* BiInTeS2 (space group P2_1/m), point defect N_S, site 2e at 0.95 0.25 0.12: DD-RSH-CAM (remark: further charges may be stable) charge-state transition level (−/+) referenced to the VBM 0.26 eV, charge-state transition level (−/+) under the CBM 1.37 eV
* 4H-carborundum (space group P6_3mc), Ti_Si-N_C: HSE pairing energy (Fermi level at the valence band maximum, positive = bound) 0.53 eV, pairing energy (Fermi level in the middle of the gap, positive = bound) 0.53 eV, pairing energy (Fermi level at the conduction band minimum, positive = bound) 1.34 eV, pairing energy (neutral defects, positive = bound) 1.47 eV
* LaIrSi-type BaPtAs, neutral point defect V_Pt, Pt-rich: r²SCAN+rVV10 energy of formation 1.5 eV
* CdBeS2 (space group Pna2_1), point defect V_Cd: r²SCAN with HSE06 band edges (remark: further charges may be stable) luminescence band width at 300 K for capture of an electron by the defect with charge -1 0.40 eV